fcc Ir(111) with 3.9 O atoms per nm², deposited at random and annealed, mean of 2 samples, 102 Å² surface cell; PBEsol + spin-orbit coupling + Boltzmann transport (remark: the same calculation in r2SCAN missed its lab check); non-specularity 1 − p of electron scattering (0 if specular) 0.898; (ρ − ρ$_{bulk}$)·d per surface of a thick film 5.60 μΩ cm nm